Simulation summary

Ti6PtIn in Pm-3 by PBEsol => volume 16.3 Å³/atom
GaHfZr₄ in P4/mmm by HISS => volume 22.1 Å³/atom
As₃Cu₂PY₂Zn₂ in Cm by PBEsol => volume 18.4 Å³/atom
CaCdO2 in P4/mmm by vdW-DF => volume 14.4 Å³/atom
Br₆LaRbSn in P312 by MACE-MPA-0 (machine-learned potential) => volume 44.8 Å³/atom
Al₄AsP₂Sb in R3m by r2SCAN => volume 23.2 Å³/atom
CsPS₂ in R-3m by PBEsol => volume 23.0 Å³/atom
CuIn in P6/mmm by SCAN => volume 18.1 Å³/atom